Simulation summary

r2SCAN meta-GGA predicts that Co segregant at the coincidence interface between Cu(111) and β-Si3N4(0001) (preferred site, area per solute 0.50 nm², surface cell ratio 9:1, relative rotation 0°, residual Si3N4 strain -0.3% / -0.3%) (remark: an idealized interface, with no sites tried inside the Si3N4) has a shortest Co-N distance from the solute of 1.94 Å, a shortest Co-Si distance from the solute of 2.40 Å, a shortest Co-Cu distance from the solute of 2.45 Å, a Bader charge of the Co solute of 0.25 e, a Hirshfeld magnetic moment of the Co solute of 1.53 μB and a Voronoi volume of the Co solute of 12.0 Å³.